First-principles data

A sheet of BiSbSe2Te (+1% in-plane biaxial strain) was studied in PET-OMat-S (machine-learned potential), where its softest optical mode frequency at q = 0 (negative if unstable) equals 42.77 cm^-1.
Within DFT (LDA), trigonal ordered Sn0.2Si0.8C [P3m1] is found to have a softest optical mode frequency at q = 0 (negative if unstable) of 110.9 cm^-1.